Computed values

Ti6GeSi [P-6m2] by DFT-r2SCAN → average DOS within approximately ±0.2 eV of the Fermi level 0.828 states/eV per atom
cubic ordered Mg0.5Cd0.5Cu [Fm-3m], using the MgCu2In cell parameters by mBEEF → average DOS within approximately ±0.2 eV of the Fermi level 0.262 states/eV per atom, average vF 12.97 10⁵ m/s